| Formula | System | Functional | Remark | Log10 of the prefactor of the reaction from the adsorbed state in s⁻¹ (250 °C) | Log10 of the rate constant of the reaction from the adsorbed state in s⁻¹ (250 °C) |
|---|---|---|---|---|---|
| bare TiN(100) slab | reaction SiMe3Cl → C3H8ClSi* + H* (by C-H scission, with the H going to the surface's N; SiMe3Cl = chlorotrimethylsilane), 1.16 nm² cell, gas at 10 Pa | transition-state theory on r²SCAN+rVV10 | this method missed its lab check on sticking probabilities; its electronic state is in doubt; with estimated vibrations | 12.4 | 2.8 |
| Cu2O(100) with bridging OH at an areal density of 5.6/nm², standing in for copper's native oxide | reaction Zr(NMe2)4 → Zr(NMe2)3* + NMe2* (with further changes of bonds; Zr(NMe2)4 = tetrakis(dimethylamido)zirconium), 1.43 nm² cell, gas at 10 Pa | transition-state theory on r²SCAN+rVV10 | this method missed its lab check on sticking probabilities; crowded by its periodic images; includes a rearrangement of the surface; the saddle may be that of another motion; with estimated vibrations | 13.1 | 7.3 |
| amorphous TiO2 with 4.1 OH/nm² | reaction [C6H6N]* + TiCl4 → Cl* + [C6H6N]TiCl3 at a full inhibitor layer of aniline (bound by aniline + OH* → C6H6N* + H2O; 2.7 per nm²), 1.46 nm² cell, gas at 10 Pa | transition-state theory on r²SCAN+rVV10 | not checked against measurements; a lower path may exist; from a constrained structure, not a true saddle; one patch of a glass that a learned potential made; the products lie above the transition state; the top may be a constrained point on the way into the layer; with estimated vibrations | 12.2 | -0.8 |
| clean (111) surface of copper | reaction RuO4 → RuO4* (between the inhibitors) at a full inhibitor layer of trichloro(propyl)silane (bound by Si(nPr)Cl3 → SiC3H7Cl2* + Cl*; 2.0 per nm²), 1.48 nm² cell, gas at 10 Pa | transition-state theory on r²SCAN+rVV10 | not checked against measurements; from a constrained structure, not a true saddle; the inhibitors move aside, over an unknown barrier; the top may be a constrained point on the way into the layer; with estimated vibrations | 12.1 | 9.2 |
| bare Ru(0001) | reaction [C2H5O]* + Ru(chd)(CO)3 → [C2H5O]Ru(chd)(CO)2* + CO (Ru(chd)(CO)3 = tricarbonyl(1,3-cyclohexadiene)ruthenium) at a full inhibitor layer of ethanol (bound by EtOH → C2H5O* + ½ H2; 5.7 per nm²), 1.57 nm² cell, gas at 10 Pa | transition-state theory on r²SCAN+rVV10 | not checked against measurements; from a constrained structure, not a true saddle; the top may be a constrained point on the way into the layer; with estimated vibrations | 10.6 | -9.5 |
| clean (110) surface of tungsten | reaction CF3C2H4SH → C3H4F3S* + H* (by C-H scission), 1.13 nm² cell, gas at 10 Pa | transition-state theory on r²SCAN+rVV10 | this method missed its lab check on sticking probabilities; with estimated vibrations | 13.2 | 7.5 |
| amorphous Si3N4 with 4.3×10¹⁴ cm⁻² NH2 and 4.3×10¹⁴ cm⁻² NH | reaction N-H* + Ru(PhEt)(Et-chd) → N-Ru(Et-chd)(PhEt·H)* (Ru(PhEt)(Et-chd) = (1-ethyl-1,4-cyclohexadiene)(ethylbenzene)ruthenium) at a full inhibitor layer of butanal (bound by butanal → C4H8O*; 0.9 per nm²), 1.16 nm² cell, gas at 10 Pa | transition-state theory on r²SCAN+rVV10 | not checked against measurements; an unconfirmed saddle; its edge-sharing tetrahedra may be unusually reactive; one patch of a glass that a learned potential made; the slab has a lower form; with estimated vibrations | 12.6 | -6.7 |
| amorphous Al2O3 with 7.2 OH/nm² | reaction Mo(CO)6 → Mo(CO)5* + CO at a full inhibitor layer of 1-octanethiol (bound by OctSH + OH* → C8H17S* + H2O; 4.5 per nm²), less one molecule per cell,, 1.11 nm² cell, gas at 10 Pa | transition-state theory on r²SCAN+rVV10 | not checked against measurements; from a constrained structure, not a true saddle; one patch of a glass that a learned potential made; the slab has a lower form; with estimated vibrations | 12.3 | -29.5 |
| amorphous Ta2O5 with 4.7 OH/nm² | reaction HfCp(OMe)3 → Hf(C5H5)(OMe)2* + OMe* (HfCp(OMe)3 = (cyclopentadienyl)trimethoxohafnium), 1.27 nm² cell, gas at 10 Pa | transition-state theory on r²SCAN+rVV10 | this method missed its lab check on sticking probabilities; crowded by its periodic images; includes a rearrangement of the surface; one patch of a glass that a learned potential made; the saddle may be that of another motion; the slab has a lower form; with estimated vibrations | 14.2 | 7.1 |
| amorphous HfO2 with 6.7 OH/nm² | reaction BuCCH → C6H9* + H* (by C-H scission; BuCCH = 1-hexyne), 1.19 nm² cell, gas at 10 Pa | transition-state theory on r²SCAN+rVV10 | this method missed its lab check on sticking probabilities; one patch of a glass that a learned potential made; with estimated vibrations | 9.8 | 0.6 |
| amorphous SiO2 with 4.1 OH/nm² | reaction Ru(dmbd)(CO)3 → Ru(dmbd)(CO)2* + CO (Ru(dmbd)(CO)3 = tricarbonyl(2,3-dimethylbutadiene)ruthenium) at a full inhibitor layer of acetic acid (bound by AcOH + OH* → C2H3O2* + H2O; 3.4 per nm²), less one molecule per cell,, 1.45 nm² cell, gas at 10 Pa | transition-state theory on r²SCAN+rVV10 | not checked against measurements; one patch of a glass that a learned potential made; the slab has a lower form; with estimated vibrations | 12.7 | -4.0 |
| amorphous Si2N2O (1.7 NH2/nm², 3.4 OH/nm², 3.4 NH/nm²) | reaction O-H* + Ru(EtCp)2 → O-Ru(EtCp)* + EtCpH (Ru(EtCp)2 = bis(ethylcyclopentadienyl)ruthenium), 1.18 nm² cell, gas at 10 Pa | transition-state theory on r²SCAN+rVV10 | this method missed its lab check on sticking probabilities; its edge-sharing tetrahedra may be unusually reactive; one patch of a glass that a learned potential made; the slab has a lower form | 12.0 | -7.7 |
| bare Co(0001) | reaction Ru(tmm)(CO)3 → Ru(tmm)(CO)2* + CO* (Ru(tmm)(CO)3 = tricarbonyl(trimethylenemethane)ruthenium) at a full inhibitor layer of acetic acid (bound by AcOH → C2H3O2* + ½ H2; 6.8 per nm²), less one molecule per cell,, 1.47 nm² cell, gas at 10 Pa | transition-state theory on r²SCAN+rVV10 | not checked against measurements; from a constrained structure, not a true saddle; the inhibitors move aside, over an unknown barrier; the top may be a constrained point on the way into the layer; with estimated vibrations | 12.6 | -4.2 |